1. Cu2CrS4, atomically thin sheet: DFT-r2SCAN ionization potential (IP) 5.58 eV
2. RbCl2F (space group Cm), (010) surface, 9.2 Å film: HISS theoretical lowest direct bandgap 5.146 eV
3. Mn2InTaO6 (space group R3), neutral Mn-on-In antisite, 40-atom cell, from the pure elements: DFT-HSE06 (remark: doubtful: it includes the strain energy of another functional's geometry) energy of formation -0.30 eV
4. Hf2ZrNbS8 (space group Pm): r²SCAN+rVV10+SOC ΔEf -1.69 eV per atom